DFT results

According to r2SCAN+rVV10, one P atom on free-standing pristine monolayer 1H-WS2 (where it lands) has a highest harmonic normal-mode frequency of the guest with all host atoms fixed of 373 1/cm and an ω_harm of the guest (2nd highest mode, fixed sheet) of 105 1/cm.
According to r2SCAN+rVV10, one Si atom on freestanding h-BN monolayer with a V_B defect having its 3 rim sites occupied by substitutional O (at the transition state for passing through) (remark: bonds of the sheet break open) has a highest harmonic normal-mode frequency of the guest with all host atoms fixed of 569 1/cm, an ω_harm of the guest (2nd highest mode, fixed sheet) of 455 1/cm and a fixed-sheet ν̃_harm of the 3rd highest guest mode of 274 1/cm.
At the r2SCAN+rVV10 level, one F atom on free-standing monolayer h-BN with a four-atom hole (one N and its three neighbours) whose 6 rim atoms each carry one H (where it lands) shows a highest harmonic normal-mode frequency of the guest with all host atoms fixed of 584 1/cm, an ω_harm of the guest (2nd highest mode, fixed sheet) of 270 1/cm and a fixed-sheet ν̃_harm of the 3rd highest guest mode of 240 1/cm.
According to r2SCAN+rVV10, one O atom on free-standing pristine monolayer 1H-WSe2 (where it lands) has a highest harmonic normal-mode frequency of the guest with all host atoms fixed of 789 1/cm, an ω_harm of the guest (2nd highest mode, fixed sheet) of 153 1/cm and a fixed-sheet ν̃_harm of the 3rd highest guest mode of 146 1/cm.
According to r2SCAN+rVV10, single N2 molecule + free-standing monolayer h-BN with a 4-atom pore (an N and its three first neighbours missing) and 6 rim atoms each terminated by one H (at the transition state for passing through) has a highest harmonic normal-mode frequency of the guest with all host atoms fixed of 2435 1/cm, an ω_harm of the guest (2nd highest mode, fixed sheet) of 277 1/cm, a fixed-sheet ν̃_harm of the 3rd highest guest mode of 243 1/cm, a 4th highest harmonic vibrational frequency of the guest with the sheet fixed of 201 1/cm and a 5th highest harmonic vibrational frequency of the guest with the sheet fixed of 177 1/cm.
According to r2SCAN+rVV10, one HF molecule on free-standing pristine monolayer InSe (at the transition state for passing through) (remark: bonds of the sheet break open; the molecule splits and forms again on the way) has a highest harmonic normal-mode frequency of the guest with all host atoms fixed of 1263 1/cm, an ω_harm of the guest (2nd highest mode, fixed sheet) of 890 1/cm, a fixed-sheet ν̃_harm of the 3rd highest guest mode of 832 1/cm, a 4th highest harmonic vibrational frequency of the guest with the sheet fixed of 463 1/cm, a 5th highest harmonic vibrational frequency of the guest with the sheet fixed of 200 1/cm and a ν‡ along the reaction coordinate (sheet held fixed) of 109 1/cm.
According to r2SCAN+rVV10, a single N2 molecule on suspended graphene with a two-atom vacancy surrounded by 4 N dopants substituting the rim carbons (at the transition state for passing through) (remark: the gas bonds to the opening on its way, and may stay there; the molecule splits and forms again on the way) has a highest harmonic normal-mode frequency of the guest with all host atoms fixed of 970 1/cm, an ω_harm of the guest (2nd highest mode, fixed sheet) of 895 1/cm, a fixed-sheet ν̃_harm of the 3rd highest guest mode of 612 1/cm, a 4th highest harmonic vibrational frequency of the guest with the sheet fixed of 488 1/cm, a 5th highest harmonic vibrational frequency of the guest with the sheet fixed of 348 1/cm and a ν‡ along the reaction coordinate (sheet held fixed) of 321 1/cm.